First-principles data

## electron-impact cracking of CHCl2I gas to CCl2I⁺ + H + 2e⁻
CCSD(T)//ωB97X-D3(BJ) results
thermochemical threshold energy at 0 K: 11.73 eV

## Mo⁻ formation from gaseous Mo(O2CH) by electron attachment with loss of neutral O2CH
B2GP-PLYP-D3(BJ)//ωB97X-D3(BJ) results
remark: not checked against measurements
thermochemical threshold energy at 0 K: 3.37 eV

## gas-phase dissociative electron attachment e⁻ + Rh(allyl)(CO) → Rh(CO) + allyl⁻
r²SCAN-D4//ωB97X-D3(BJ) results
remark: not checked against measurements
thermochemical threshold energy at 0 K: 2.58 eV

## the gas-phase ion-pair formation e⁻ + W(SiMe3)F5 → WF5⁻ + SiMe3⁺ + e⁻
ωB97M-V//ωB97X-D3(BJ) results
remark: not checked against measurements
thermochemical threshold energy at 0 K: 5.67 eV

## the gas-phase dissociative ionization e⁻ + CF2=CFCH=CH2 → CH2CCFCF2⁺ + H + 2 e⁻, parent molecule: 1,1,2-trifluoro-1,3-butadiene
r²SCAN-D4//ωB97X-D3(BJ) results
thermochemical threshold energy at 0 K: 11.74 eV

## gas-phase dissociative electron attachment e⁻ + SiF4(PMe3) → SiF3(PMe3)⁻ (as loosely held pieces) + F
r²SCAN-D4//ωB97X-D3(BJ) results
remark: not checked against measurements
thermochemical threshold energy at 0 K: 4.59 eV

## ion-pair production in the gas phase (e + SbH2(SH) → SbH(SH)⁺ + H⁻ + e)
CCSD(T)//ωB97X-D3(BJ) results
remark: not checked against measurements
thermochemical threshold energy at 0 K: 9.68 eV

## dissociation of an isolated TeO2Cl2 molecule into TeOCl2 and O⁻ upon capture of a free electron
CCSD(T)//ωB97X-D3(BJ) results
remark: not checked against measurements
thermochemical threshold energy at 0 K: 0.73 eV

## AsH3⁺ + InCl3 + 2e⁻ fragmentation channel of gas-phase InCl3(AsH3) under electron impact
r²SCAN-D4//ωB97X-D3(BJ) results
remark: not checked against measurements
thermochemical threshold energy at 0 K: 10.30 eV

## gas-phase ion-pair formation e⁻ + PH2(OiPr) → PH(OiPr)⁺ + H⁻ + e⁻
ωB97M-V//ωB97X-D3(BJ) results
remark: not checked against measurements
thermochemical threshold energy at 0 K: 9.97 eV

## gas-phase dissociative ionization e⁻ + MoO2Cl(NEtMe) → MoO2Cl⁺ + NEtMe + 2 e⁻
B2GP-PLYP-D3(BJ)//ωB97X-D3(BJ) results
remark: not checked against measurements
thermochemical threshold energy at 0 K: 12.96 eV

## gas-phase ion-pair formation e⁻ + AlCl(NEtMe) → Al(NEtMe)⁺ + Cl⁻ + e⁻
ωB97M-V//ωB97X-D3(BJ) results
remark: not checked against measurements; unsure, as CCSD(T) disagrees
thermochemical threshold energy at 0 K: 7.22 eV

## appearance of Cl⁺ from gaseous SiCl4 under electron impact (co-products: SiCl3 + 2 e⁻)
PBE0-D3(BJ)//ωB97X-D3(BJ) results
remark: not checked against measurements
thermochemical threshold energy at 0 K: 17.52 eV

## the gas-phase dissociative electron attachment e⁻ + CF3NO → CF3 + NO⁻, parent molecule: trifluoronitrosomethane
PBE0-D3(BJ)//ωB97X-D3(BJ) results
remark: not checked against measurements
thermochemical threshold energy at 0 K: 1.37 eV

## appearance of F⁺ from gaseous HfF3Cl under electron impact (co-products: HfF2Cl + 2 e⁻)
PBE0-D3(BJ)//ωB97X-D3(BJ) results
remark: not checked against measurements
thermochemical threshold energy at 0 K: 24.18 eV

## gas-phase dissociative ionization e⁻ + GaCl2(NMe2) → GaCl(NMe2) + Cl⁺ + 2 e⁻
PBE0-D3(BJ)//ωB97X-D3(BJ) results
remark: not checked against measurements
thermochemical threshold energy at 0 K: 17.27 eV